{"formula": "perovskite (SrZrO₃)_8 cell with Gd occupying 2 of the Sr positions and 1 more left vacant", "case": "unstressed, most stable arrangement identified, Pm space group", "xc": "r²SCAN+rVV10", "remark": "not checked against measurements", "average Sr bond length [Å]": 2.618, "length of the shortest bond to any strontium atom [Å]": 2.427, "ECN of Sr": 7.3, "greatest distance of any Sr atom from its ideal site [Å]": 0.28, "average Gd bond length [Å]": 2.454, "length of the shortest bond to any gadolinium atom [Å]": 2.313}
{"formula": "Sr-site co-substituted SrZrO₃ perovskite (1 La + 1 Li, 8-f.u. cell)", "case": "unstressed, most stable arrangement identified, Pm space group", "xc": "r²SCAN+rVV10", "remark": "not checked against measurements", "average Sr bond length [Å]": 2.643, "length of the shortest bond to any strontium atom [Å]": 2.462, "ECN of Sr": 7.6, "greatest distance of any Sr atom from its ideal site [Å]": 0.28, "average La bond length [Å]": 2.556, "length of the shortest bond to any lanthanum atom [Å]": 2.420}
{"formula": "perovskite (SrHfO₃)_8 containing 1 substitutional Zn at Sr positions", "case": "stress-free, space group Pm", "xc": "r²SCAN+rVV10", "remark": "not checked against measurements", "average Sr bond length [Å]": 2.653, "length of the shortest bond to any strontium atom [Å]": 2.470, "ECN of Sr": 7.9, "greatest distance of any Sr atom from its ideal site [Å]": 0.22, "average Zn bond length [Å]": 2.046, "length of the shortest bond to any zinc atom [Å]": 1.989}